First-principles data

Q: What does r²SCAN give for hexagonal MnPtGe (#194)?
A: The E_f is -0.44 eV/atom.

Task: estimate the r²SCAN+rVV10 result for orthorhombic KAgI₂ (#33).
Answer: E_f -0.94 eV/atom

Q: What does r²SCAN+rVV10 with independent particles and HSE06's gap, where absorption reaches 1 per μm give for Cd13Sb10 (P-1) (gap: HSE06, wavelength: 589, thickness: 500) (remark: by direct transitions alone, 0.21 eV above the indirect gap)?
A: The threshold energy hν for an absorption coefficient of 1 per micron is 0.74 eV.

Q: What does GGA-PBE give for AlB2 (R3m)?
A: The E_f is 0.03 eV/atom.
Experimentally, AlB2 (P6/mmm) has a formation enthalpy of -16 kcal/mol (298 K).